Calculated properties

Crystal  Space group  Method  Result
YCoGa  P-62m  r2SCAN + SOC  magnetic anisotropy constant K 0.25 MJ/m³; magneto-crystalline anisotropy energy E_MCA 0.085 meV per magnetic atom
Fe6TiGe6  P6/mmm  r2SCAN + SOC  magnetic anisotropy constant K -0.52 MJ/m³; magneto-crystalline anisotropy energy E_MCA -0.096 meV per magnetic atom
Ru5CoMn6  Immm  r2SCAN + SOC  magnetic anisotropy constant K 0.092 MJ/m³; magneto-crystalline anisotropy energy E_MCA 0.013 meV per magnetic atom
Ni15Mn4V  P4/mmm  r2SCAN + SOC  magnetic anisotropy constant K -0.059 MJ/m³; magneto-crystalline anisotropy energy E_MCA -0.0059 meV per magnetic atom
Mn4Co5Ga  P4/mmm  r2SCAN + SOC  magnetic anisotropy constant K -0.92 MJ/m³; magneto-crystalline anisotropy energy E_MCA -0.074 meV per magnetic atom
Fe5GeB2  I4/mcm  r2SCAN + SOC  magnetic anisotropy constant K -0.87 MJ/m³; magneto-crystalline anisotropy energy E_MCA -0.089 meV per magnetic atom
VMg2NaF8  Cmmm  r2SCAN + SOC  magnetic anisotropy constant K 0.097 MJ/m³; magneto-crystalline anisotropy energy E_MCA 0.085 meV per magnetic atom
NiCu2Se2  Ibam  r2SCAN + SOC  magnetic anisotropy constant K 0.33 MJ/m³; magneto-crystalline anisotropy energy E_MCA 0.16 meV per magnetic atom
Ti2Co3Ga2  R-3m  r2SCAN + SOC  magnetic anisotropy constant K 0.026 MJ/m³; magneto-crystalline anisotropy energy E_MCA 0.015 meV per magnetic atom
HfCrCa2O6  P2_1/c  r2SCAN + SOC  magnetic anisotropy constant K 0.16 MJ/m³; magneto-crystalline anisotropy energy E_MCA 0.12 meV per magnetic atom; anisotropy field 2.0 T; hardness parameter κ 2.25; upper bound on (BH)_max 8 kJ/m³
CoHfSc2  Cmcm  r2SCAN + SOC  magnetic anisotropy constant K 0.23 MJ/m³; magneto-crystalline anisotropy energy E_MCA 0.11 meV per magnetic atom
RhPdPt4  Fddd  r2SCAN + SOC  magnetic anisotropy constant K 0.39 MJ/m³; magneto-crystalline anisotropy energy E_MCA 0.22 meV per magnetic atom
VF3·3H2O  R3m  r2SCAN + SOC  magnetic anisotropy constant K -0.15 MJ/m³; magneto-crystalline anisotropy energy E_MCA -0.11 meV per magnetic atom
PtNi2Co  I4/mmm  r2SCAN + SOC  magnetic anisotropy constant K -5.21 MJ/m³; magneto-crystalline anisotropy energy E_MCA -0.52 meV per magnetic atom
Pd9Nb2Y  P4/mmm  r2SCAN + SOC  magnetic anisotropy constant K 0.17 MJ/m³; magneto-crystalline anisotropy energy E_MCA 0.10 meV per magnetic atom
Ga2Ru3Y  P6/mmm  r2SCAN + SOC  magnetic anisotropy constant K 2.17 MJ/m³; magneto-crystalline anisotropy energy E_MCA 0.46 meV per magnetic atom; anisotropy field 20 T; hardness parameter κ 5.98; upper bound on (BH)_max 15 kJ/m³
Co12Y2B7  P-6  r2SCAN + SOC  magnetic anisotropy constant K -0.48 MJ/m³; magneto-crystalline anisotropy energy E_MCA -0.20 meV per magnetic atom
PtIrNi2  P4/mmm  r2SCAN + SOC  magnetic anisotropy constant K -6.21 MJ/m³; magneto-crystalline anisotropy energy E_MCA -0.99 meV per magnetic atom
Co4NiS8  F-43m  r2SCAN + SOC  magnetic anisotropy constant K -0.046 MJ/m³; magneto-crystalline anisotropy energy E_MCA -0.058 meV per magnetic atom
Sc6Fe2Sn  Immm  r2SCAN + SOC  magnetic anisotropy constant K 0.0048 MJ/m³; magneto-crystalline anisotropy energy E_MCA 0.0028 meV per magnetic atom
Na2LiVCl6  R3  r2SCAN + SOC  magnetic anisotropy constant K -0.12 MJ/m³; magneto-crystalline anisotropy energy E_MCA -0.17 meV per magnetic atom
Ga2Mn  P4/mmm  r2SCAN + SOC  magnetic anisotropy constant K -0.76 MJ/m³; magneto-crystalline anisotropy energy E_MCA -0.23 meV per magnetic atom
FeLa2Si  R3m  r2SCAN + SOC  magnetic anisotropy constant K -0.39 MJ/m³; magneto-crystalline anisotropy energy E_MCA -0.28 meV per magnetic atom
Gd2O2BrCl  P4mm  r2SCAN + SOC  magnetic anisotropy constant K -0.14 MJ/m³; magneto-crystalline anisotropy energy E_MCA -0.047 meV per magnetic atom